Ho6MnTe2 (space group P-62m) was studied in r²SCAN+rVV10 (remark: without LO-TO splitting), where its ω_max(Γ) equals 213 cm^-1. Within r²SCAN+U, CrGeMoO6 (space group P42nm) (remark: without LO-TO splitting) is found to have an ω_max(Γ) of 815 cm^-1.